Calculated properties

Formula  System  Functional  Remark  Result
Ge-doped, O-deficient polar orthorhombic Pca2_1 Hf0.5Zr0.5O2 with Ge on 6.25% of cation sites and uncompensated vacancies on 1.56% of O sites  stress-free, one quasi-random Hf15Zr15Ge2O63 cell  r2SCAN+rVV10  not checked against measurements  a lattice parameter 5.267 Å; cell parameter b 5.024 Å; c-axis length 5.067 Å
charge-compensated Sc-doped tetragonal ZrO2 (P42/nmc) with Sc on 6.25% of cation sites and vacancies on 1.56% of O sites  clamped to the polar phase's (001) plane at -3% biaxial strain, in its own lowest orientation, one quasi-random Zr30Sc2O63 cell  r2SCAN+rVV10  -  cell volume normalised by the number of cation sites 32.68 Å³; mean in-plane stress (tensile positive) -8.6 GPa
amorphous SiBCN with 8 at.% H (Si28B24N54C8H10 model)  one HF molecule, at one cell's lowest site, centred 1.91 Å from the nearest atom of the undisturbed glass, closest contact H to N 1.51 Å, at rest  r2SCAN+rVV10  the glass is a bond-switching model; for the intact gas, which may also react with the glass  QTAIM charge of the molecule -0.11 e; bond length r of the molecule 1.023 Å; maximum displacement magnitude among the glass matrix atoms 0.29 Å; energy cost of deforming the glass 0.15 eV
the gas-phase dissociation SiOBr → SiO + Br  -  B2GP-PLYP-D3(BJ)//ωB97X-D3(BJ)  not checked against measurements  bond strength (BDE, 0 K) 1.21 eV
amorphous HfO2 with 6.7 OH groups/nm²  C atom (bonded to 3 H and C) of intact adsorbed acetic acid, coverage 0.84 per nm²  HSE06 ΔSCF on r2SCAN+rVV10 geometries  not checked against measurements; one small patch, and a learned potential made the glass  C 1s core-level shift with respect to C bound to 3 H and another C in gaseous AcOH -0.82 eV
gas-phase dissociative ionization e⁻ + Ge(O)Me2 → Ge(O)Me⁺ + CH3 + 2 e⁻  -  r2SCAN-D4//ωB97X-D3(BJ)  not checked against measurements  thermochemical onset at 0 K 10.71 eV
oxidation of the Ge–Si bond in the SiGe cluster model GeH(SiH3)2-SiH3 by HO2⁻ in water  3 further explicit waters, etchant at 1 mol/L, multistep oxidation  LC-ωPBE-D3(BJ)/SMD//B3LYP-D4  this method missed its lab check  free energy of the pre-reaction complex with respect to the isolated reactants at 25 °C 28.6 kJ/mol; ΔG‡(TS1) vs. separated reactants (Si–O formation, 25 °C) 39.6 kJ/mol; G_rel of the first intermediate (uncleaved bond) at 25 °C, referenced to the free reactants 24.0 kJ/mol; ΔG of IM2 relative to isolated reactants at 25 °C (bond broken, vacated site empty) 30.8 kJ/mol; Gibbs energy of the third transition state relative to the separated reactants (Ge-O forms and O-O breaks, 25 °C) 82.3 kJ/mol; ΔGPC relative to isolated reactants (T = 25 °C) -395.2 kJ/mol
dried amorphous SiO2 surface exposing strained Si sites (free OH density 1.4 nm⁻²)  reaction GeH4 → GeH3* + H* (opening one of the surface's Si-O bonds), 1.45 nm² cell  ωB97M-V//r2SCAN+rVV10  r2SCAN+rVV10 missed its lab check on barriers; one patch of a glass that a learned potential made; the slab has a lower form  energy barrier with respect to the adsorbed state 0.67 eV; saddle-point energy relative to the isolated reactants 0.32 eV
Si + Pb system (two neutral atoms in free space)  lowest electronic state found, relative to the separate atoms  scalar-relativistic ωB97M-V  not checked against measurements; lacks spin-orbit coupling, which matters here  interaction potential at an internuclear distance of 1 Å 138.2 eV; interaction potential at an internuclear distance of 1.1 Å 88.58 eV; interaction potential at an internuclear distance of 1.2 Å 57.65 eV; interaction potential at an internuclear distance of 1.3 Å 37.74 eV; interaction potential at an internuclear distance of 1.4 Å 24.57 eV; interaction potential at an internuclear distance of 1.5 Å 15.69 eV
wz-AlN:Ca,Ti with 16.7% Ca and 16.7% Ti as percentages of all cation sites  (0001) film at 0% biaxial strain, one quasi-random Al32Ca8Ti8N48 cell, single domain  r2SCAN+rVV10  not checked against measurements  elastic tensor component C11 289 GPa; elastic tensor component C12 135 GPa; elastic tensor component C13 114 GPa; elastic tensor component C33 243 GPa; elastic tensor component C44 85 GPa
Ru(0001)-p(2×2)-O (θ = 1/4, hcp sites)  surface Ru atom (bonded to 9 Ru, and to Cl of the adsorbate; 1.2 Å below the adsorbate-free surface's top heavy atom; one of 4 alike) beside reacted BCl3 (split into BCl2 (on O and Ru) and Cl (on Ru)), coverage 0.99 per nm²  RPBE ΔSCF on r2SCAN+rVV10 geometries  its lab check passed, but had no case like this; other products may be lower  Ru 3d5/2 binding energy (referenced to the Fermi level, calibrated to one measured line) 279.70 eV; Ru 3d5/2 core-level shift with respect to the substrate line -0.29 eV
gaseous Sb(OH)⁻  doublet, anion of: hydroxoantimony  ωB97X-D3(BJ)  -  zero-point energy correction 0.328 eV